Computed values

At the r2SCAN+rVV10 with HSE06 band edges + a hydrogenic model with r2SCAN's band mass level, the B_i defect in BiSbTe3 in P2/m (atomically ordered alloy, growth limit most favourable to defect formation, boron chemical potential of 0 eV measured from the element) (remark: an unsure finite-size correction; a lower state may be missing; not checked against measurements) shows a formation energy with Fermi level at valence band top (charge 0) of 2.47 eV.